Relaxed structures from a DFT study of a free-standing (111) film of 6 cation layers cut from polar orthorhombic (Pca21) Hf0.5Zr0.5O2; polar axis c, Hf and Zr in alternate planes, 1×2 cell, with 2 × (OH⁻ added on the positive face and H⁺ added on the negative face), doped with 1 Si for Hf per 91 Å² cell

They can include metastable forms, forms that only their symmetry keeps from distorting, and reference structures, such as a clean host or a free molecule. Many lattices were held, and may come from another functional. Learned potentials proposed many of the starting structures, and made any amorphous part.

A film (4 H, 23 Hf, 98 O, 1 Si and 24 Zr atoms), relaxed in r2SCAN+rVV10:
150
Lattice="7.1419 0 0 7.0829 12.7104 0 0 0 32.8" pbc="T T F"
H 5.715 5.36 6.982
H 9.256 11.714 6.981
O 5.713 4.61 7.587
O 9.253 10.965 7.587
O 0.741 0.359 8.045
O 4.284 6.714 8.044
O 8.7 5.73 8.089
O 12.241 12.085 8.088
O 3.652 2.547 8.246
O 7.193 8.903 8.246
Zr 3.599 4.91 8.722
Zr 7.14 11.265 8.723
Hf 5.235 1.301 9.007
Zr 1.828 1.74 8.998
O 6.861 2.609 8.997
Hf 8.776 7.657 9.007
Zr 5.369 8.096 8.998
O 10.403 8.964 8.996
Hf 7.17 4.66 9.115
Hf 10.711 11.015 9.115
O 3.357 0.315 9.64
O 6.898 6.671 9.64
O 9.073 3.757 9.779
O 12.614 10.112 9.778
O 5.034 4.702 10.086
O 8.575 11.056 10.085
O 6.354 0.056 10.254
O 9.898 6.411 10.253
O 4.622 2.076 10.903
O 8.164 8.431 10.903
O 1.577 1.442 11.024
O 5.119 7.798 11.025
O 7.232 4.639 11.298
O 10.772 10.994 11.298
Zr 3.472 0.468 11.787
Zr 7.013 6.824 11.785
Hf 8.805 3.382 11.941
Zr 5.333 3.713 11.884
Hf 12.346 9.739 11.942
Zr 8.874 10.069 11.886
Hf 7.161 0.246 12.076
Hf 10.704 6.602 12.076
O 3.316 4.518 12.196
O 6.857 10.872 12.193
O 6.955 2.307 12.576
O 10.495 8.663 12.579
O 5.445 5.789 12.767
O 8.985 12.144 12.766
O 5.159 0.227 12.879
O 8.702 6.581 12.873
O 2.849 2.051 13.125
O 6.392 8.407 13.126
O 8.161 4.089 13.876
O 11.704 10.447 13.876
O 5.147 3.45 13.989
O 8.683 9.808 13.991
O 7.238 0.304 14.312
O 10.782 6.659 14.314
Zr 7.017 2.481 14.716
Zr 10.563 8.842 14.718
Zr 8.906 5.723 14.816
Zr 12.446 12.08 14.828
Hf 5.219 5.381 14.91
Hf 8.754 11.734 14.911
O 3.349 0.172 15.042
Hf 3.574 2.271 15.011
O 6.894 6.529 15.043
Hf 7.107 8.635 15.013
O 3.364 4.318 15.535
O 6.899 10.678 15.548
O 5.429 1.452 15.694
O 8.966 7.809 15.685
O 1.585 2.217 15.807
O 5.128 8.578 15.803
O 6.406 4.07 16.089
O 9.95 10.429 16.086
O 8.146 12.45 16.846
O 8.703 5.471 16.92
O 4.617 6.085 16.854
O 12.231 11.839 16.934
O 3.644 2.308 17.253
O 7.19 8.671 17.27
Zr 3.443 4.485 17.661
Zr 6.967 10.859 17.692
Hf 5.229 1.041 17.847
Zr 1.762 1.396 17.769
Hf 8.772 7.396 17.81
Zr 5.311 7.761 17.785
O 10.45 8.535 17.948
O 6.915 2.181 17.966
Hf 7.12 4.294 17.969
Hf 10.652 10.645 17.971
O 6.935 6.345 18.496
O 10.445 12.693 18.503
O 8.976 3.48 18.629
O 12.507 9.855 18.644
O 5.145 4.195 18.768
O 8.671 10.571 18.769
O 9.976 6.086 18.999
O 13.52 12.461 19.031
O 4.639 1.736 19.78
O 8.28 8.062 19.803
O 1.565 1.164 19.932
O 5.129 7.565 19.88
O 7.187 4.324 20.212
O 10.709 10.649 20.222
Zr 3.448 0.169 20.613
Zr 7.067 6.545 20.605
Zr 5.303 3.394 20.742
Hf 8.785 3.08 20.803
Zr 8.862 9.754 20.765
O 3.342 4.192 20.875
Hf 10.579 6.329 20.874
Hf 12.304 9.432 20.857
O 6.88 10.554 20.904
Hf 14.211 12.691 20.926
O 6.803 1.998 21.493
O 5.352 5.607 21.451
O 10.488 8.288 21.555
O 8.935 11.884 21.618
O 8.713 6.123 21.748
O 12.225 12.473 21.655
O 3.048 1.804 21.978
O 6.502 8.135 21.959
O 8.227 3.672 22.649
O 11.715 10.09 22.779
O 8.7 9.585 22.856
O 5.305 3.71 23.024
O 0.023 0 23.124
Si 5.252 5.355 23.125
O 3.79 6.126 23.278
Zr 12.396 11.824 23.609
Zr 7.003 2.223 23.69
O 6.571 6.044 23.739
Zr 10.521 8.428 23.716
Hf 8.661 11.442 23.697
Zr 8.761 5.22 23.845
Hf 3.337 2.021 23.948
Hf 6.966 8.402 23.868
O 10.443 12.393 24.007
O 5.26 1.329 24.362
O 8.735 7.37 24.361
O 6.839 10.504 24.395
O 1.514 1.476 24.571
O 2.962 3.896 24.556
O 5.11 8.235 24.625
O 9.744 9.996 25.033
O 7.43 3.891 25.08
H 8.033 3.466 25.704
H 10.229 10.257 25.819

A film (4 H, 23 Hf, 98 O, 1 Si and 24 Zr atoms), relaxed in r2SCAN+rVV10:
150
Lattice="7.1419 0 0 7.0829 12.7104 0 0 0 32.9" pbc="T T F"
H 5.719 5.358 7.025
H 9.26 11.713 7.023
O 5.717 4.607 7.629
O 9.258 10.963 7.627
O 0.746 0.356 8.085
O 8.703 5.728 8.134
O 4.288 6.711 8.085
O 12.244 12.084 8.131
O 3.654 2.547 8.288
O 7.196 8.901 8.288
Zr 3.602 4.908 8.765
Zr 7.143 11.263 8.764
Hf 5.237 1.3 9.049
Zr 1.83 1.738 9.039
O 6.865 2.607 9.038
Zr 5.371 8.094 9.039
O 10.406 8.962 9.037
Hf 8.779 7.655 9.05
Hf 7.173 4.658 9.159
Hf 10.714 11.013 9.157
O 3.36 0.314 9.682
O 6.901 6.669 9.683
O 9.076 3.755 9.822
O 12.616 10.111 9.82
O 5.038 4.699 10.128
O 8.579 11.054 10.126
O 6.359 0.054 10.295
O 9.903 6.41 10.295
O 4.626 2.075 10.945
O 8.168 8.429 10.945
O 1.581 1.441 11.066
O 5.123 7.797 11.067
O 7.234 4.637 11.341
O 10.775 10.992 11.34
Zr 3.475 0.467 11.828
Zr 7.015 6.822 11.828
Zr 5.335 3.712 11.928
Zr 8.876 10.068 11.927
Hf 8.808 3.38 11.983
Hf 12.349 9.737 11.984
Hf 7.163 0.244 12.118
Hf 10.706 6.6 12.119
O 3.319 4.515 12.237
O 6.86 10.871 12.234
O 6.957 2.306 12.619
O 10.498 8.661 12.621
O 5.447 5.789 12.81
O 8.987 12.144 12.808
O 5.162 0.225 12.919
O 8.704 6.578 12.916
O 2.855 2.05 13.167
O 6.396 8.405 13.168
O 8.165 4.087 13.919
O 11.708 10.445 13.917
O 5.151 3.451 14.034
O 8.685 9.807 14.031
O 7.24 0.302 14.354
O 10.782 6.656 14.359
Zr 7.021 2.48 14.757
Zr 10.564 8.839 14.759
Zr 8.906 5.721 14.861
Zr 12.448 12.077 14.87
Hf 5.22 5.38 14.955
Hf 8.756 11.732 14.952
O 3.352 0.17 15.083
Hf 3.576 2.27 15.053
O 6.896 6.526 15.086
Hf 7.107 8.634 15.056
O 3.367 4.315 15.584
O 6.904 10.675 15.593
O 5.432 1.454 15.733
O 8.965 7.809 15.727
O 1.589 2.214 15.847
O 5.129 8.575 15.844
O 6.415 4.07 16.135
O 9.956 10.427 16.122
O 4.622 6.078 16.902
O 8.153 12.446 16.887
O 8.703 5.472 16.966
O 12.235 11.839 16.972
O 3.647 2.307 17.303
O 7.187 8.665 17.321
Zr 3.445 4.481 17.711
Zr 6.967 10.86 17.74
Zr 1.764 1.395 17.807
Zr 5.305 7.76 17.831
Hf 5.239 1.035 17.885
Hf 8.769 7.394 17.853
O 6.922 2.179 18.001
Hf 7.115 4.291 18.015
O 10.449 8.53 17.979
Hf 10.649 10.637 18.007
O 6.931 6.342 18.548
O 10.45 12.687 18.538
O 8.967 3.483 18.675
O 12.501 9.863 18.68
O 5.153 4.184 18.815
O 8.674 10.556 18.808
O 9.979 6.086 19.038
O 13.534 12.463 19.071
O 4.679 1.719 19.818
O 5.129 7.591 19.918
O 8.309 8.037 19.865
O 1.573 1.164 19.972
O 7.179 4.328 20.305
O 10.698 10.632 20.269
Zr 3.462 0.147 20.638
Zr 7.025 6.557 20.648
Hf 8.773 3.064 20.846
Zr 5.284 3.382 20.795
Zr 8.847 9.755 20.816
O 3.328 4.187 20.886
Hf 10.49 6.319 20.932
Hf 12.306 9.441 20.901
O 6.888 10.56 20.928
Hf 7.131 0.009 20.982
O 5.286 5.642 21.483
O 6.845 2.043 21.581
O 10.487 8.273 21.636
O 8.945 11.896 21.661
O 12.232 12.455 21.683
O 8.649 6.105 21.822
O 3.12 1.777 21.981
O 6.513 8.163 21.994
O 8.492 3.594 22.783
O 11.742 10.078 22.835
O 8.698 9.611 22.913
O 5.257 3.737 23.057
Si 5.197 5.378 23.139
O 7.097 12.66 23.137
O 3.737 6.088 23.397
Zr 12.432 11.815 23.647
O 6.521 6.091 23.73
Hf 8.661 11.479 23.747
Zr 10.491 8.428 23.776
Hf 3.346 1.895 23.948
Zr 7.047 2.341 23.856
Hf 6.936 8.451 23.914
Zr 8.539 5.225 23.973
O 10.473 12.415 24.016
O 5.278 1.331 24.4
O 8.67 7.391 24.434
O 6.847 10.513 24.478
O 1.535 1.367 24.577
O 5.086 8.234 24.681
O 3.035 3.805 24.872
O 7.383 3.95 24.98
O 9.762 10.027 25.08
H 3.764 4.198 25.362
H 10.243 10.264 25.877

A film (4 H, 23 Hf, 98 O, 1 Si and 24 Zr atoms), relaxed in r2SCAN+rVV10:
150
Lattice="7.1419 0 0 7.0829 12.7104 0 0 0 32.8" pbc="T T F"
H 5.75 5.364 6.983
H 9.286 11.716 7.002
O 5.749 4.609 7.581
O 9.286 10.965 7.605
O 0.777 0.357 8.049
O 4.327 6.714 8.042
O 8.731 5.739 8.091
O 12.275 12.081 8.104
O 3.687 2.544 8.25
O 7.222 8.912 8.255
Zr 3.632 4.915 8.719
Zr 7.175 11.268 8.738
Hf 5.27 1.301 9.016
Zr 1.862 1.741 9
O 6.894 2.611 8.996
Hf 8.806 7.668 9.011
Zr 5.399 8.1 9.003
O 10.442 8.962 8.993
Hf 7.201 4.662 9.112
Hf 10.744 11.013 9.132
O 3.39 0.314 9.65
O 6.931 6.675 9.641
O 9.103 3.76 9.775
O 12.646 10.115 9.796
O 5.066 4.711 10.083
O 8.611 11.049 10.106
O 9.934 6.416 10.246
O 6.4 0.054 10.261
O 4.66 2.077 10.903
O 8.207 8.434 10.91
O 1.607 1.445 11.023
O 5.153 7.806 11.036
O 7.259 4.638 11.298
O 10.801 10.986 11.316
Zr 3.501 0.465 11.794
Zr 7.046 6.825 11.779
Hf 8.831 3.38 11.939
Zr 5.361 3.715 11.882
Zr 8.898 10.078 11.917
Hf 12.379 9.741 11.953
Hf 7.198 0.246 12.089
Hf 10.729 6.596 12.07
O 3.343 4.518 12.183
O 6.894 10.869 12.215
O 6.987 2.301 12.59
O 10.519 8.656 12.585
O 5.47 5.81 12.766
O 9.016 12.151 12.781
O 5.196 0.226 12.869
O 8.728 6.573 12.876
O 2.886 2.052 13.112
O 6.474 8.418 13.124
O 8.195 4.088 13.876
O 11.749 10.41 13.896
O 5.167 3.487 13.969
O 8.775 9.843 14.066
O 7.28 0.279 14.342
O 10.786 6.658 14.315
Zr 7.039 2.482 14.73
Zr 10.595 8.803 14.708
Zr 8.913 5.718 14.817
Zr 12.473 12.08 14.83
Hf 5.237 5.381 14.907
Hf 3.588 2.293 14.997
Hf 7.122 8.632 15.021
Hf 8.787 11.75 14.982
O 3.381 0.165 15.053
O 6.921 6.515 15.056
O 3.371 4.328 15.531
O 5.424 1.53 15.631
O 6.942 10.628 15.583
O 8.952 7.817 15.724
O 1.607 2.187 15.806
O 5.157 8.487 15.763
O 6.426 4.075 16.088
O 10.163 10.426 16.218
O 4.623 6.072 16.844
O 12.528 12.056 16.845
O 8.689 5.428 16.941
O 8.203 12.383 16.892
O 3.671 2.342 17.24
O 7.12 8.693 17.38
Zr 3.446 4.478 17.671
Zr 6.876 10.909 17.721
Hf 5.231 1.074 17.837
Zr 1.846 1.348 17.781
Hf 8.665 7.311 17.844
Zr 5.276 7.736 17.753
Si 10.421 10.105 17.805
O 10.377 8.428 17.873
O 6.955 2.169 17.962
Hf 7.14 4.235 17.977
O 12.058 10.012 18.286
O 3.439 0.02 18.472
O 6.875 6.307 18.503
O 8.986 10.429 18.597
O 9.014 3.455 18.676
O 5.149 4.178 18.756
O 10.016 6.092 19.007
O 13.57 12.487 19.031
O 8.26 8.015 19.806
O 1.608 1.134 19.9
O 4.7 1.703 19.851
O 5.155 7.633 19.876
O 7.209 4.328 20.223
O 10.748 10.681 20.407
Zr 3.457 0.101 20.524
O 6.895 10.456 20.538
Zr 6.985 6.531 20.623
Zr 5.342 3.385 20.732
Zr 8.922 9.725 20.709
Hf 8.79 3.059 20.846
O 3.333 4.202 20.942
Hf 10.667 6.331 20.892
Hf 12.287 9.471 20.93
Hf 7.085 12.708 20.9
O 6.951 1.982 21.47
O 10.482 8.317 21.5
O 8.855 11.821 21.548
O 5.37 5.535 21.562
O 8.712 6.167 21.693
O 12.294 12.448 21.688
O 2.91 1.733 21.985
O 6.463 8.125 22.01
O 5.166 3.212 22.823
O 8.163 3.757 22.777
O 8.69 9.555 22.804
O 11.772 10.065 22.849
O 0.099 0.032 23.188
O 3.623 6.376 23.185
Zr 8.862 5.493 23.632
Zr 12.412 11.878 23.647
Zr 7.027 2.147 23.679
Hf 5.122 5.032 23.66
Zr 10.555 8.472 23.704
Hf 8.669 11.377 23.65
Hf 3.426 2.025 23.871
O 6.832 6.119 23.921
Hf 6.964 8.375 23.913
O 10.377 12.464 23.915
O 5.271 1.172 24.43
O 3.293 4.148 24.382
O 6.85 10.511 24.394
O 8.807 7.517 24.453
O 1.583 1.837 24.659
O 5.116 8.146 24.687
O 6.251 3.734 25.018
O 9.784 10.077 25.014
H 6.699 4.019 25.817
H 10.235 10.372 25.808

A film (4 H, 23 Hf, 98 O, 1 Si and 24 Zr atoms), relaxed in r2SCAN+rVV10:
150
Lattice="7.1419 0 0 7.0829 12.7104 0 0 0 32.8" pbc="T T F"
H 5.751 5.394 6.992
H 9.286 11.743 7.016
O 5.75 4.641 7.593
O 9.288 10.99 7.617
O 0.781 0.383 8.059
O 8.734 5.768 8.103
O 4.326 6.745 8.057
O 12.279 12.105 8.111
O 3.688 2.571 8.255
O 7.226 8.939 8.267
Zr 3.634 4.946 8.732
Zr 7.179 11.292 8.75
Hf 5.274 1.329 9.022
Zr 1.865 1.769 9.005
O 6.897 2.64 9.004
Hf 8.812 7.694 9.026
Zr 5.404 8.128 9.018
O 10.445 8.991 9.007
Hf 7.203 4.693 9.124
Hf 10.75 11.04 9.141
O 3.395 0.34 9.657
O 6.934 6.705 9.655
O 9.105 3.789 9.785
O 12.653 10.141 9.81
O 5.071 4.742 10.092
O 8.61 11.077 10.122
O 6.402 0.082 10.268
O 9.937 6.445 10.264
O 4.659 2.111 10.905
O 8.212 8.461 10.924
O 1.614 1.472 11.03
O 5.155 7.835 11.05
O 7.262 4.671 11.311
O 10.807 11.01 11.323
Zr 3.509 0.492 11.798
Zr 7.048 6.854 11.796
Hf 8.837 3.411 11.942
Zr 5.358 3.748 11.889
Zr 8.907 10.101 11.931
Hf 12.38 9.765 11.971
Hf 7.213 0.272 12.09
Hf 10.728 6.633 12.093
O 3.345 4.55 12.193
O 6.896 10.898 12.237
O 6.988 2.334 12.585
O 10.529 8.684 12.615
O 5.468 5.844 12.784
O 9.029 12.17 12.784
O 5.209 0.264 12.862
O 8.728 6.606 12.896
O 2.891 2.08 13.116
O 6.478 8.447 13.14
O 8.209 4.115 13.883
O 11.736 10.446 13.91
O 5.167 3.522 13.979
O 8.787 9.861 14.078
O 7.301 0.314 14.338
O 10.78 6.681 14.34
Zr 7.034 2.511 14.713
Zr 8.916 5.741 14.837
Zr 10.592 8.855 14.759
Zr 12.499 12.106 14.807
Hf 5.235 5.419 14.929
O 3.397 0.193 15.039
Hf 3.589 2.304 15.001
Hf 7.131 8.642 15.039
Hf 8.816 11.76 14.985
O 6.931 6.531 15.06
O 5.433 1.562 15.634
O 3.386 4.329 15.571
O 6.959 10.637 15.565
O 1.597 2.229 15.802
O 8.969 7.851 15.759
O 5.157 8.515 15.772
O 6.427 4.104 16.096
O 10.133 10.499 16.302
O 12.568 12.066 16.803
O 4.59 6.124 16.872
O 8.197 12.414 16.864
O 8.702 5.471 16.953
O 3.637 2.248 17.266
O 7.109 8.686 17.38
Zr 1.781 1.353 17.738
Zr 3.436 4.489 17.681
Zr 6.893 10.875 17.698
Hf 5.256 1.04 17.813
Zr 5.2 7.829 17.781
Hf 8.705 7.385 17.87
O 6.949 2.161 17.953
Hf 7.146 4.277 17.97
O 10.34 8.623 18.028
Si 10.432 10.477 17.973
O 12.153 10.045 18.295
O 10.598 12.309 18.402
O 6.888 6.304 18.515
O 8.998 3.458 18.656
O 5.142 4.145 18.739
O 8.826 10.508 18.681
O 10.025 6.113 19.012
O 13.57 12.463 19.034
O 1.669 1.055 19.84
O 4.59 1.628 19.77
O 8.201 8.003 19.834
O 5.149 7.59 19.901
O 7.193 4.272 20.212
O 10.739 10.574 20.312
Zr 10.559 12.708 20.514
Zr 6.97 6.472 20.612
Zr 5.322 3.311 20.685
Zr 8.904 9.668 20.716
O 6.875 10.443 20.7
Hf 8.79 2.994 20.811
O 3.324 4.145 20.905
Hf 3.528 6.288 20.901
Hf 7.114 12.619 20.886
Hf 12.286 9.409 20.955
O 6.939 1.907 21.395
O 5.36 5.456 21.545
O 10.463 8.262 21.519
O 8.915 11.769 21.563
O 8.707 6.11 21.682
O 12.278 12.403 21.668
O 2.895 1.666 21.965
O 6.433 8.055 22.035
O 8.154 3.687 22.74
O 5.164 3.135 22.778
O 8.672 9.494 22.821
O 11.712 10.032 22.843
O 3.622 6.311 23.187
O 7.182 12.678 23.153
Zr 7.022 2.078 23.635
Hf 5.117 4.951 23.633
Zr 8.85 5.425 23.61
Zr 12.412 11.822 23.637
Zr 10.539 8.41 23.714
Hf 8.667 11.316 23.658
Hf 3.414 1.951 23.847
O 6.82 6.047 23.915
Hf 6.957 8.312 23.922
O 10.374 12.404 23.935
O 3.286 4.069 24.347
O 5.274 1.109 24.401
O 6.827 10.464 24.388
O 8.799 7.441 24.452
O 1.567 1.771 24.632
O 5.107 8.109 24.693
O 6.244 3.653 24.982
O 9.755 10.012 25.033
H 6.698 3.939 25.777
H 10.228 10.322 25.808

A film (4 H, 23 Hf, 98 O, 1 Si and 24 Zr atoms), relaxed in r2SCAN+rVV10:
150
Lattice="7.1419 0 0 7.0829 12.7104 0 0 0 32.8" pbc="T T F"
H 5.765 5.378 7.022
H 9.295 11.726 7.049
O 5.764 4.625 7.623
O 9.296 10.975 7.651
O 0.79 0.369 8.086
O 8.747 5.754 8.132
O 4.341 6.729 8.083
O 12.291 12.084 8.14
O 3.702 2.554 8.281
O 7.238 8.926 8.299
Zr 3.648 4.93 8.757
Zr 7.19 11.276 8.778
Zr 1.878 1.752 9.031
O 6.908 2.625 9.037
Zr 5.417 8.112 9.047
O 10.457 8.975 9.038
Hf 5.285 1.313 9.051
Hf 8.822 7.68 9.057
Hf 7.218 4.678 9.153
Hf 10.763 11.024 9.17
O 3.405 0.323 9.681
O 6.948 6.69 9.684
O 9.121 3.772 9.81
O 12.665 10.123 9.844
O 5.081 4.727 10.122
O 8.616 11.063 10.155
O 6.408 0.063 10.294
O 9.948 6.429 10.291
O 4.666 2.095 10.932
O 8.219 8.449 10.957
O 1.627 1.453 11.054
O 5.169 7.815 11.075
O 7.281 4.658 11.334
O 10.818 10.997 11.348
Zr 3.517 0.476 11.825
Zr 7.064 6.839 11.827
Zr 5.378 3.729 11.915
Hf 8.853 3.396 11.967
Hf 12.389 9.751 11.999
Zr 8.924 10.088 11.961
Hf 7.227 0.255 12.113
Hf 10.755 6.615 12.112
O 3.358 4.536 12.229
O 6.903 10.88 12.277
O 7 2.321 12.597
O 10.546 8.668 12.634
O 5.493 5.809 12.805
O 9.039 12.147 12.808
O 5.216 0.247 12.888
O 8.75 6.605 12.926
O 2.894 2.062 13.146
O 6.453 8.426 13.174
O 8.212 4.105 13.902
O 11.697 10.456 13.942
O 5.185 3.482 14.007
O 8.808 9.829 14.114
O 7.314 0.319 14.339
O 10.834 6.677 14.346
Zr 7.055 2.492 14.728
Zr 10.628 8.828 14.78
Zr 12.518 12.091 14.829
Zr 8.959 5.721 14.853
Hf 3.614 2.279 15.029
Hf 5.263 5.399 14.954
Hf 8.813 11.755 15.013
O 3.394 0.18 15.07
O 6.951 6.526 15.08
Hf 7.193 8.623 15.054
O 6.928 10.645 15.508
O 3.411 4.317 15.575
O 5.465 1.492 15.669
O 1.614 2.235 15.821
O 9.057 7.802 15.76
O 5.17 8.584 15.858
O 6.432 4.077 16.114
O 9.94 10.528 16.427
O 4.587 6.129 16.892
O 12.413 11.922 16.856
O 8.096 12.454 16.86
O 8.73 5.454 16.955
O 7.23 8.631 17.237
O 3.667 2.237 17.265
Zr 6.833 10.824 17.646
Zr 1.792 1.339 17.749
Zr 3.457 4.478 17.693
Hf 5.266 0.99 17.816
Zr 5.352 7.803 17.821
Hf 8.799 7.388 17.879
O 6.933 2.142 17.983
Hf 7.169 4.259 17.978
O 10.384 8.787 18.117
Si 10.11 10.559 18.12
O 10.448 12.334 18.374
O 6.942 6.315 18.481
O 9.011 3.428 18.651
O 5.161 4.171 18.758
O 5.58 9.697 18.79
O 8.573 10.57 18.794
O 10.003 6.106 19.029
O 13.484 12.401 19.063
O 4.552 1.633 19.731
O 1.643 1.033 19.85
O 8.149 8.032 19.805
O 5.119 7.402 19.914
O 10.685 10.538 19.997
O 7.214 4.26 20.195
Zr 3.479 0.007 20.515
Zr 6.984 6.43 20.606
Zr 5.337 3.283 20.688
Hf 8.79 2.973 20.818
Hf 12.31 9.358 20.813
Zr 8.869 9.631 20.771
O 3.33 4.121 20.897
Hf 3.57 6.248 20.915
Hf 7.128 12.574 20.886
O 6.879 10.484 21.037
O 6.929 1.891 21.384
O 10.465 8.263 21.453
O 5.399 5.385 21.569
O 9.001 11.734 21.57
O 12.251 12.442 21.641
O 8.717 6.116 21.681
O 2.889 1.644 21.96
O 6.421 8.022 21.988
O 8.143 3.68 22.727
O 11.601 10.083 22.718
O 5.149 3.094 22.782
O 8.681 9.445 22.841
O 7.197 12.662 23.123
O 3.65 6.303 23.159
Zr 7.02 2.049 23.627
Hf 5.127 4.918 23.634
Zr 8.864 5.416 23.605
Hf 8.676 11.3 23.643
Zr 12.41 11.775 23.584
Zr 10.552 8.416 23.666
Hf 3.425 1.915 23.846
O 6.821 6.04 23.923
Hf 6.975 8.287 23.876
O 10.367 12.4 23.954
O 3.287 4.063 24.338
O 6.813 10.44 24.339
O 5.287 1.066 24.385
O 8.822 7.417 24.429
O 1.569 1.765 24.621
O 5.118 8.157 24.637
O 6.245 3.625 24.98
O 9.762 9.996 25.016
H 6.71 3.91 25.769
H 10.251 10.315 25.778

A film (4 H, 23 Hf, 98 O, 1 Si and 24 Zr atoms), relaxed in r2SCAN+rVV10:
150
Lattice="7.1419 0 0 7.0829 12.7104 0 0 0 32.7" pbc="T T F"
H 5.79 5.253 7.003
H 1.479 0.918 7.525
O 6.147 0.197 7.64
O 8.789 11.45 7.586
O 5.729 4.576 7.688
O 4.344 6.795 7.917
O 8.79 5.726 8.004
O 1.358 1.687 8.1
O 7.135 8.957 8.248
O 3.825 2.733 8.436
Zr 6.975 11.368 8.547
Zr 3.644 5.039 8.704
O 12.22 10.444 8.673
Zr 5.219 8.313 8.815
Hf 8.645 7.673 8.921
O 10.161 9.012 8.865
Hf 10.185 11.063 8.908
Hf 5.426 1.456 8.987
Zr 7.301 4.699 9.108
Si 2.499 2.002 9.232
O 3.507 0.434 9.352
O 6.886 6.663 9.558
O 6.492 2.943 9.73
O 2.045 3.636 9.733
O 8.479 11.174 10.09
O 6.292 0.017 10.179
O 9.806 6.467 10.178
O 4.841 5.068 10.276
O 1.796 1.447 10.763
O 5.153 8.053 10.839
O 8.13 8.468 10.842
O 4.427 2.121 10.994
O 10.825 10.926 11.103
O 7.381 4.751 11.271
Zr 3.553 0.402 11.686
Zr 5.441 3.714 11.703
Zr 7.03 6.852 11.703
Zr 8.912 10.029 11.816
Hf 0.11 0.186 11.939
Hf 8.862 3.321 11.884
Hf 10.735 6.52 11.949
Hf 12.302 9.755 12.066
O 6.85 10.826 12.092
O 3.278 4.515 12.266
O 7.051 2.221 12.426
O 10.509 8.6 12.527
O 5.493 5.787 12.696
O 9.047 12.085 12.66
O 5.223 0.142 12.778
O 8.708 6.619 12.817
O 2.766 1.933 13.095
O 6.335 8.373 13.106
O 5.196 3.363 13.826
O 8.135 4.045 13.798
O 8.688 9.748 13.9
O 11.635 10.427 13.87
O 0.154 0.245 14.18
O 10.811 6.609 14.224
Zr 7.059 2.418 14.591
Zr 8.936 5.666 14.702
Zr 10.548 8.74 14.668
Hf 5.243 5.304 14.787
Hf 8.799 11.679 14.834
Zr 12.513 12.06 14.764
Hf 3.601 2.217 14.906
O 3.391 0.107 14.978
O 6.908 6.469 14.987
Hf 7.13 8.56 14.963
O 3.398 4.251 15.42
O 6.911 10.623 15.444
O 5.477 1.378 15.592
O 8.988 7.73 15.626
O 1.603 2.176 15.728
O 5.132 8.538 15.74
O 6.401 3.985 15.986
O 9.912 10.347 16.033
O 4.616 6.029 16.742
O 8.142 12.397 16.744
O 8.724 5.392 16.823
O 12.256 11.76 16.848
O 3.681 2.247 17.148
O 7.21 8.604 17.173
Zr 3.458 4.424 17.564
Zr 6.991 10.783 17.592
Zr 1.797 1.338 17.673
Zr 5.326 7.676 17.681
Hf 5.248 0.974 17.758
Hf 8.787 7.309 17.758
O 6.926 2.113 17.897
Hf 7.146 4.216 17.852
O 10.463 8.465 17.9
Hf 10.685 10.574 17.885
O 6.934 6.262 18.385
O 10.469 12.625 18.389
O 9.005 3.402 18.547
O 12.54 9.758 18.562
O 5.157 4.153 18.66
O 8.692 10.52 18.678
O 9.997 6.017 18.928
O 13.531 12.378 18.937
O 4.644 1.661 19.693
O 8.189 8.01 19.696
O 1.606 1.081 19.801
O 5.15 7.432 19.803
O 7.218 4.264 20.101
O 10.755 10.62 20.112
Zr 3.457 0.091 20.511
Zr 7.002 6.439 20.508
Zr 5.353 3.316 20.624
Zr 8.89 9.667 20.632
Hf 8.781 3.008 20.744
O 3.34 4.126 20.832
Hf 3.567 6.254 20.8
Hf 12.323 9.361 20.752
O 6.879 10.482 20.837
Hf 7.109 12.613 20.804
O 6.938 1.917 21.349
O 10.48 8.27 21.35
O 5.404 5.418 21.478
O 8.944 11.775 21.483
O 8.728 6.115 21.586
O 12.267 12.474 21.588
O 2.901 1.679 21.896
O 6.446 8.033 21.896
O 5.156 3.123 22.721
O 8.147 3.703 22.662
O 8.698 9.478 22.725
O 11.688 10.057 22.665
O 3.65 6.318 23.062
O 7.191 12.676 23.065
Zr 8.875 5.438 23.52
Zr 12.415 11.795 23.521
Zr 7.023 2.072 23.567
Hf 5.135 4.954 23.555
Zr 10.565 8.425 23.569
Hf 8.676 11.31 23.558
Hf 3.439 1.953 23.787
O 6.837 6.057 23.836
Hf 6.981 8.306 23.789
O 10.378 12.413 23.839
O 5.286 1.091 24.334
O 3.295 4.09 24.27
O 8.828 7.445 24.335
O 6.836 10.446 24.271
O 1.584 1.783 24.551
O 5.125 8.135 24.552
O 6.249 3.656 24.912
O 9.791 10.011 24.914
H 6.717 3.951 25.696
H 10.26 10.305 25.697
